First-principles data

We ran HSE06 on CaZrSeO6 [P312, no. 149] and found that its calculated direct gap Eg,dir is 4.098 eV and its directional harmonic mean hole mass ⟨1/mh*⟩⁻¹ is 5.566 m₀.